DFT results

Formula & Method & Remark & Result \\
\hline
hexagonal titanium(101̄0) contact on monoclinic LSO(201̄) & r²SCAN+rVV10 with HSE06 band edges & this method failed a lab check: a barrier's change between two metals on one substrate & electron Schottky barrier 1.68 eV; hole Schottky barrier 4.84 eV \\
monolayer TiS3 on NbS2 & r²SCAN+rVV10 with HSE06 band edges & this method failed a lab check: a barrier's change between two contacts, against spectra & electron Schottky barrier 0.943 eV; hole Schottky barrier 0.172 eV \\
interface between rhenium(0001) and B-type pentoxide-type niobium pentoxide (100) & r²SCAN+rVV10 with HSE06 band edges & - & electron Schottky barrier 0.718 eV \\
cubic niobium nitride (100) contact on rhombohedral strontium cyanamide (011̄2) & r²SCAN+rVV10 with HSE06 band edges & this method failed a lab check: a barrier's change between two metals on one substrate & electron Schottky barrier 1.22 eV; hole Schottky barrier 3.18 eV \\